Computed values

CO2 in P42/mnm, under 1 GPa pressure by DFT (r2SCAN) (remark: doubtful) → orientationally averaged effective hole mass (harmonic average) 2.566 m0
K2BaSnI6 in R3, under 2 GPa pressure by hybrid DFT (HSE06) (remark: doubtful) → orientationally averaged effective hole mass (harmonic average) 1.947 m0